Computed values

r2SCAN+rVV10 gives SiMe2(NMe2)2 adsorbed on α-cristobalite SiO2(101) with 4.9 F per nm² (molecularly adsorbed at 0.61 per nm²) a shortest N-Si bond length between adsorbate and surface of 2.04 Å, a largest change in silicon-nitrogen bond length on adsorption of 0.149 Å, a largest change in carbon-nitrogen bond length on adsorption of 0.047 Å and a largest change in silicon-carbon bond length on adsorption of -0.017 Å.
rev-vdW-DF2//r2SCAN+rVV10 predicts that the reaction H(g) → H(surface) on H-adsorbed monolayer MoS2 at a coverage of 8.6 H nm⁻² (1.40 nm² supercell) (remark: not checked against measurements; a rebuilt layer, which a real surface needn't reach; its electronic state is in doubt) has an average reaction energy from zero to this coverage of -1.55 eV.
DD-PBE0 on HSE06 geometries gives Co substituting for Si (Co_Si) in zinc blende SiGe (an ordered alloy, charge -1, spin 1, about Cs symmetry, nucleus: Si with 4 Ge at 2.39 to 2.41 Å, 3.92 Å from the atom with the most spin, mean of 2 alike) an atomic spin population (Voronoi partitioning) of 0.021 electrons.
DFT-r2SCAN gives interstitial B at the metastable form of the coincidence interface of C54 TiSi2(001) with N-terminated wurtzite AlN(000-1) (one solute in every 0.79 nm², 4:9 surface cells coincident, 0.1° twist, AlN lattice strained by 2.5% and 1.9%, axes ordered from a (shortest) to c (longest)) (remark: not checked against measurements; an idealized interface, with no sites tried inside the AlN; the clean interface may be only metastable) a most negative segregation energy from an interstitial site in bulk TiSi2 (negative if segregation is favoured) of -1.11 eV.